Crystal  Symmetry  Functional  Remark  E_mix (ref. Pd3Sn and Ag3Sn, both Pm-3m) [meV per atom]
AgPd2Sn  No. 123  WC  doubtful: it includes the strain energy of another functional's geometry  -1.622